Calculated properties

Task: estimate the PBEsol result for AgZr3 [I4/mmm] (on the lattice of MgZr3).
Answer: D(E) averaged from about 0.2 eV below to about 0.2 eV above E_F 1.214 states/eV per atom, average v_F 2.605 10⁵ m/s, orientationally averaged unscreened plasma frequency 3.547 eV, basal-plane Drude plasma energy ħω_p 3.544 eV, intraband plasma frequency ω_p (E ∥ c) 3.554 eV and bulk resistivity × MFP, directional mean 12.61 10⁻¹⁶ Ω m²

Task: estimate the r²SCAN+rVV10+SOC result for ZrPtS3Te [P3m1, No. 156] (ε_biax = +1% in the (0001) plane).
Answer: calculated E_g 0.22 eV

Q: What does AM05 give for CoAl3 [P4/mmm, No. 123]?
A: The calculated E_g is 0.00 eV.

Task: estimate the r²SCAN+D3(BJ)-ATM result for SiS2 [P3221, No. 154].
Answer: static dielectric constant 8.3

Task: estimate the r²SCAN+rVV10 result for TiCoAgCu [P4mm].
Answer: ΔH_f 0.04 eV atom⁻¹

Q: What does r2SCAN give for Ti3MoCuNi [I4/mmm, No. 139]?
A: The lowest zone-centre optic mode frequency (negative when imaginary) is -42.30 cm⁻¹.

Q: What does PBEsol give for LuCuO2 [R-3m, No. 166] (remark: doubtful)?
A: The direction-averaged hole mass m_h (harmonic mean) is 1.382 m₀.

Task: estimate the vdW-DF3-opt1 result for Au7Cu [Fm-3m, No. 225].
Answer: V/N 16.7 Å³/atom

Q: What does HSE06 give for CdSnBi2 [I-42d]?
A: The ΔH_f is 0.03 eV atom⁻¹.

Q: What does r2SCAN give for MgTaNi2 [Fm-3m, No. 225] (at the lattice parameters of MgTaRu2)?
A: The net magnetization is 0.00 μB per atom.

Task: estimate the HSE06 result for LiBa4CuC2O10 [I-42m, No. 121] (+1.5% [100] uniaxial strain).
Answer: calculated E_g 2.78 eV

Q: What does r2SCAN give for V2Ru2PtAu3 [Fmmm] (remark: doubtful: the cell and its end members may not have kept one structure)?
A: The mixing enthalpy with respect to P4/mmm VRuPt2 and P4/mmm VRuAu2 is 26.13 meV atom⁻¹.